## reaction Ru(CH2CHCHCH2)(PhEt)* → Ru(CH2CHCHCH2)* + PhEt* on Ru(0001) precovered with 1.3 PhEt per nm², 1.59 nm² cell, PhEt: ethylbenzene
rev-vdW-DF2 results
remark: this method missed its lab check on clean surfaces' barriers; the clean surface was searched harder than the layer; an earlier saddle may be higher
transition-state destabilisation relative to the clean surface, both energies referenced to the gas (positive = less stable): 0.73 eV